{"compound": "amorphous InGaZnO4 cooled from the melt at 270 K/ps", "system": "Ga atom (bonded to 4 O; 3.13 Å from the defect) at an O vacancy holding one H (charge -1; as H on metal; the missing O was bonded to 1 In, 1 Ga and 2 Zn; nearest metals Ga at 1.9 Å, Zn at 2.1 Å, In at 2.3 Å, Ga at 2.4 Å and Zn at 2.5 Å)", "method": "LAK on r2SCAN geometries", "remark": "such values missed their lab check; a learned potential made the glass; metals trap two of the electrons, and in HSE06 such forms are almost never as stable as charge +1; the sign means little, as η is near 1", "NQCC C_Q for Ga-71 [MHz]": -19.2}